DFT results

r²SCAN predicts that tetragonal scheelite BiO4V (+1.5% biaxial strain in the (110) plane) has a strain energy per atom of 3.443 meV per atom and an average of the two in-plane principal stresses (tension taken as positive) of 2.629 GPa. CHGNet 0.3.0+D3(BJ) (machine-learned potential) predicts that Ge2O7Y2 (space group C2/m) (+2% biaxial strain in the (001) plane) has a strain energy per atom of 4.645 meV per atom and an average of the two in-plane principal stresses (tension taken as positive) of 2.574 GPa. PET-OMat-S (machine-learned potential) gives Cd3HgO4 (space group Pmmm) (+3% uniaxial strain along [010]) a strain energy per atom of 2.763 meV per atom and a tension-positive uniaxial stress of 2.073 GPa. GFN1-xTB (tight binding) gives hexagonal GaP (-2.25% biaxial strain in the (11-20) plane) a strain energy per atom of 10.42 meV per atom and an average of the two in-plane principal stresses (tension taken as positive) of -3.342 GPa. GGA-PBEsol predicts that CdMgO3Zn (space group P-3m1) (-3% uniaxial strain along [0001], other dimensions held) has a strain energy per atom of 8.730 meV per atom and a tension-positive uniaxial stress of -8.894 GPa. GGA-PBEsol gives K3O4V (space group I-42m) (-2% biaxial strain in the (001) plane) a strain energy per atom of 1.886 meV per atom and an average of the two in-plane principal stresses (tension taken as positive) of -0.801 GPa. HISS+SOC gives NbP2 (space group C2/m) (+1.2% uniaxial strain along [010]) a strain energy per atom of 2.300 meV per atom and a tension-positive uniaxial stress of 4.016 GPa. optB88-vdW gives HfPt3S8 (space group P-3m1) (-3% biaxial strain in the (0001) plane) a strain energy per atom of 22.95 meV per atom and an average of the two in-plane principal stresses (tension taken as positive) of -6.188 GPa. GGA-PBEsol predicts that C3Ca3Se (space group P-6m2) (+1% biaxial strain in the (0001) plane) has a strain energy per atom of 1.766 meV per atom and an average of the two in-plane principal stresses (tension taken as positive) of 1.645 GPa. PET-OMat-S (machine-learned potential) predicts that AlN2Y (space group P3m1) (-1.5% uniaxial strain along [1-100]) has a strain energy per atom of 1.049 meV per atom and a tension-positive uniaxial stress of -1.537 GPa. r²SCAN predicts that Al4InN5 (space group R-3m) (-0.8% biaxial strain in the (0001) plane) has a strain energy per atom of 2.589 meV per atom and an average of the two in-plane principal stresses (tension taken as positive) of -5.480 GPa. PET-MAD-S 1.6 (machine-learned potential) gives SnGe3Si6 (space group I-4m2) (-3% uniaxial strain along [110]) a strain energy per atom of 5.148 meV per atom and a tension-positive uniaxial stress of -2.439 GPa. r²SCAN predicts that Bi2S3 (space group R-3c) (+1.6% uniaxial strain along [0001]) has a strain energy per atom of 0.625 meV per atom and a tension-positive uniaxial stress of 0.461 GPa. MACE-MPA-0 (machine-learned potential) gives IrPdCuAl (space group F-43m) (+1% uniaxial strain along [110], other dimensions held) a strain energy per atom of 1.251 meV per atom and a tension-positive uniaxial stress of 2.889 GPa. PET-MAD-S 1.6 (machine-learned potential) gives Ge2Si (space group P-3m1) (-0.75% biaxial strain in the (0001) plane) a strain energy per atom of 1.284 meV per atom and an average of the two in-plane principal stresses (tension taken as positive) of -1.273 GPa. r2SCAN+rVV10 predicts that CdPbSe4Sn2 (space group C2/m) (+3% biaxial strain in the (010) plane, other dimensions held) has a strain energy per atom of 15.84 meV per atom and an average of the two in-plane principal stresses (tension taken as positive) of 2.801 GPa.